Calculated properties

LiTaO₃ [No. 161], LiNbO3-type structure, in biaxial tension in (11-20), equal strains in the plane, free along its normal by r²SCAN (remark: not checked against measurements; approximate; only a few wavevectors were tested) -> ideal strength (true stress, limited by elastic instability) 13.6 GPa, critical biaxial engineering strain ε_c for the first instability 6.7 %
Rh₂Si [No. 62], Co2Si-type structure, axes b < a < c, in tension along [010], other stresses relaxed by r²SCAN (remark: not checked against measurements; approximate; only a few wavevectors were tested) -> σ_true at first loss of stability (by phonon softening) 16.7 GPa, tensile engineering strain at first instability 10.3 %